PBEsol gives TiFe (Cmmm) (on the lattice of MnFe) an average nearest-neighbor distance of 2.440 Å and an average of the 12 shortest interatomic distances from the Ti site of 2.451 Å.
LDA predicts that MgAl₂Se₄ (I4̄2m, #121) (biaxially strained by +1.5% in the (001) plane) (remark: without LO-TO splitting) has a highest optical phonon frequency at Γ of 405 cm^-1.
DD-r2SCANH gives RbMgAgTe2 (I-4m2) (+0.5% uniaxial strain along [001]) a calculated E_g (direct) of 2.999 eV.
BEEF-vdW gives Sc2AlIn (Fm-3m) a lowest q = 0 optical phonon frequency ν_opt (minus sign if imaginary) of 169.6 cm^-1.
HSE06 predicts that Rb2CsKAg4Se4 (C2/m) has a ρ of 4.932 g/cm3, an average nearest-neighbor distance of 2.961 Å, a cell parameter a of 21.70 Å, a lattice parameter b of 4.570 Å, a c-axis length of 7.939 Å and an angle between the a and c axes of the conventional cell of 111.2 deg.
r2SCAN gives ScGe₂SbSe₅ (Cm, #8) a lowest q = 0 optical phonon frequency ν_opt (minus sign if imaginary) of -32.86 cm^-1.
vdW-DF3-opt2 gives Ba₃GaO₄F (I4/mcm, #140) a hole effective mass m_h* harmonically averaged over directions of 2.711 m_e.
PBEsol gives HfRhNiCu (Pmmm, #47) (biaxially strained by -1.6% in the (001) plane) an atomic volume of 13.4 Å³ per atom.
MACE-MPA-0 (machine-learned potential) predicts that Sc₂TiSnO₇ (Cm, #8) has a K_0 of 124 GPa.
GFN1-xTB (tight binding) predicts that spinel MgTi₂O₄ (biaxially strained by +1% in the (110) plane) has a calculated band-gap energy of 0.00 eV.
HSE12s gives 2H-Ag (shear strain of +4.5% between the [0001] and [112̄0] directions) (remark: without LO-TO splitting) a highest optical phonon frequency at Γ of 160 cm^-1.
HSE06 predicts that Rb2NaRhI4Br2 (C2/m) has a calculated band-gap energy of 2.26 eV.
r2SCAN predicts that Ba2AuCu2 (R-3m) (on the lattice of Ba2RhCu2) has a ρ × λ parallel to the c axis of 34.72 10⁻¹⁶ Ω m².
HSE06 predicts that Zr₄PtGa (I422, #97) has a calculated band-gap energy of 0.00 eV.
HISS predicts that beta-ZrSi (Cmcm, #63) (ε_[010] = +1.2%, uniaxial) has a lowest q = 0 optical phonon frequency ν_opt (minus sign if imaginary) of 167.2 cm^-1.
vdW-DF-cx gives LuWF6 (Fm-3m) a lowest q = 0 optical phonon frequency ν_opt (minus sign if imaginary) of 39.66 cm^-1.